Simulation summary

| compound | space group | case | functional | remark | result |
|---|---|---|---|---|---|
| NiSi<sub>2</sub> | - | thin film exposing the (111) face, about 12 Å thick | rSCAN | - | density of states N(E) averaged over approximately E<sub>F</sub> ± 0.2 eV 0.275 states/eV per atom |
| orthorhombic PtNi<sub>5</sub> | Cmmm, no. 65 | (100) face, 7.2 Å film | DFT-PBE | - | density of states N(E) averaged over approximately E<sub>F</sub> ± 0.2 eV 1.724 states/eV per atom; spin polarization near E<sub>F</sub> -79.65 %; maximum atom-resolved spin moment 0.751 μB |
| Au | - | thin film exposing the (111) face, about 12 Å thick | AM05 | - | density of states N(E) averaged over approximately E<sub>F</sub> ± 0.2 eV 0.301 states/eV per atom |
| monoclinic CoNiAl<sub>2</sub> | P2<sub>1</sub>, no. 4 | (001) face, 18.3 Å film | vdW-DF-cx | - | density of states N(E) averaged over approximately E<sub>F</sub> ± 0.2 eV 0.706 states/eV per atom |
| PtHgPb4 | I422 | - | DFT-r2SCAN | - | density of states N(E) averaged over approximately E<sub>F</sub> ± 0.2 eV 0.396 states/eV per atom |
| tetragonal La<sub>2</sub>Ni<sub>2</sub>In | P4/mbm, no. 127 | (100) face, 11.3 Å film | DFT-r2SCAN | - | density of states N(E) averaged over approximately E<sub>F</sub> ± 0.2 eV 0.742 states/eV per atom |
| tetragonal PdAu | P4/nmm, no. 129 | (100) face, 5.7 Å film | DFT-r2SCAN | - | density of states N(E) averaged over approximately E<sub>F</sub> ± 0.2 eV 1.099 states/eV per atom |
| Mg<sub>2</sub>PtSi | - | thin film exposing the (10-10) face, about 7 Å thick (on the ordered crystal's own axes), with Cd for the outermost Mg | DFT-PBEsol | - | density of states N(E) averaged over approximately E<sub>F</sub> ± 0.2 eV 0.427 states/eV per atom |
| Cu3Au-type MnPt<sub>3</sub> | - | (111) face, 9.1 Å film | DFT-PBEsol | - | density of states N(E) averaged over approximately E<sub>F</sub> ± 0.2 eV 0.966 states/eV per atom; spin polarization near E<sub>F</sub> -0.60 %; maximum atom-resolved spin moment 4.369 μB |
| tetragonal CoAl<sub>6</sub> | I4/mmm, no. 139 | (100) face, 5.6 Å film | optB88-vdW | - | density of states N(E) averaged over approximately E<sub>F</sub> ± 0.2 eV 0.489 states/eV per atom |
| orthorhombic NaCd | Pmmn, no. 59 | - | DFT-PBEsol | - | density of states N(E) averaged over approximately E<sub>F</sub> ± 0.2 eV 0.388 states/eV per atom |
| CoFe | - | thin film exposing the (010) face, about 8 Å thick ({110} on the underlying cubic axes), with Mn for the outermost Fe | DFT-PBE | - | density of states N(E) averaged over approximately E<sub>F</sub> ± 0.2 eV 0.898 states/eV per atom; spin polarization near E<sub>F</sub> -34.89 %; maximum atom-resolved spin moment 3.375 μB |
| tetragonal ThCo<sub>2</sub>As<sub>2</sub> | P4/nmm, no. 129 | (100) face, 8.3 Å film | DFT-PBEsol | - | density of states N(E) averaged over approximately E<sub>F</sub> ± 0.2 eV 0.726 states/eV per atom; spin polarization near E<sub>F</sub> 9.34 %; maximum atom-resolved spin moment 0.512 μB |
| Ir4Pt | I4/m | (110) surface, 4.3 Å film | DFT-PBEsol | - | density of states N(E) averaged over approximately E<sub>F</sub> ± 0.2 eV 1.725 states/eV per atom |
| PdNiSi<sub>2</sub> | - | thin film exposing the (010) face, about 12 Å thick (on the ordered crystal's own axes), with Ir for the outermost Pd | optB88-vdW | - | density of states N(E) averaged over approximately E<sub>F</sub> ± 0.2 eV 0.427 states/eV per atom |
| orthorhombic CuZnSn | Fmmm, no. 69 | (110) face, 9.1 Å film | DFT-PBEsol | - | density of states N(E) averaged over approximately E<sub>F</sub> ± 0.2 eV 0.364 states/eV per atom |
| TaC | - | (001) film, about 11 Å thick | BLYP | - | density of states N(E) averaged over approximately E<sub>F</sub> ± 0.2 eV 0.354 states/eV per atom |
| trigonal PdNiSi | P3m1, no. 156 | (11-20) face, 7.9 Å film | DFT (LDA) | - | density of states N(E) averaged over approximately E<sub>F</sub> ± 0.2 eV 0.584 states/eV per atom |
| ZrGa2-type TiAl<sub>2</sub> | - | (100) face, 11.8 Å film | DFT-r2SCAN | - | density of states N(E) averaged over approximately E<sub>F</sub> ± 0.2 eV 0.568 states/eV per atom |
| NiSi | - | thin film exposing the (100) face, about 8 Å thick, with Al for the outermost Si | DFT-PBE | - | density of states N(E) averaged over approximately E<sub>F</sub> ± 0.2 eV 0.539 states/eV per atom |
| orthorhombic Ni<sub>2</sub>CuSn | Ama2, no. 40 | (100) face, 8.5 Å film | DFT-PBEsol | - | density of states N(E) averaged over approximately E<sub>F</sub> ± 0.2 eV 0.671 states/eV per atom |
| rhombohedral ordered W<sub>0.75</sub>Mo<sub>0.25</sub> | R-3m, no. 166 | (0001) face, 3.7 Å film | DFT-PBEsol | - | density of states N(E) averaged over approximately E<sub>F</sub> ± 0.2 eV 1.063 states/eV per atom |
| CoNiGeSi | P21 | (100) surface, 4.6 Å film | DFT-PBE | - | density of states N(E) averaged over approximately E<sub>F</sub> ± 0.2 eV 0.672 states/eV per atom |
| orthorhombic CoNiB | Ima2, no. 46 | (010) face, 4.9 Å film | DFT-PBEsol | - | density of states N(E) averaged over approximately E<sub>F</sub> ± 0.2 eV 1.040 states/eV per atom; spin polarization near E<sub>F</sub> -38.40 %; maximum atom-resolved spin moment 1.162 μB |
| cubic LuIn<sub>3</sub> | Pm-3m, no. 221 | (111) face, 7.8 Å film | DFT-r2SCAN | doubtful | density of states N(E) averaged over approximately E<sub>F</sub> ± 0.2 eV 0.522 states/eV per atom |
| hexagonal RhAl<sub>3</sub> | P-6m2, no. 187 | (11-20) face, 8.7 Å film | DFT-PBEsol | - | density of states N(E) averaged over approximately E<sub>F</sub> ± 0.2 eV 0.555 states/eV per atom |
| C16 Zr<sub>2</sub>Ni | I4/mcm, no. 140 | (101) face, 6.1 Å film | DFT-r2SCAN | - | density of states N(E) averaged over approximately E<sub>F</sub> ± 0.2 eV 1.107 states/eV per atom |
| orthorhombic ordered W<sub>0.5</sub>Mo<sub>0.5</sub> | Cmmm, no. 65 | (010) face, 6.7 Å film | DFT-PBE | doubtful | density of states N(E) averaged over approximately E<sub>F</sub> ± 0.2 eV 1.082 states/eV per atom |
| HfSnSe4 | P2/m | - | PBE+D3(BJ) | - | density of states N(E) averaged over approximately E<sub>F</sub> ± 0.2 eV 0.224 states/eV per atom |
| CuAu-type NaBi | - | - | WC | - | density of states N(E) averaged over approximately E<sub>F</sub> ± 0.2 eV 0.404 states/eV per atom |
| orthorhombic Hf<sub>4</sub>CN | Cmmm, no. 65 | (010) face, 7.6 Å film | r2SCAN+rVV10 | - | density of states N(E) averaged over approximately E<sub>F</sub> ± 0.2 eV 0.742 states/eV per atom |
| monoclinic HfVSe<sub>4</sub> | P2/m, no. 10 | nanosheet, 1 layer | PBE+D3(BJ) | - | density of states N(E) averaged over approximately E<sub>F</sub> ± 0.2 eV 0.441 states/eV per atom; spin polarization near E<sub>F</sub> 78.13 %; maximum atom-resolved spin moment 1.195 μB |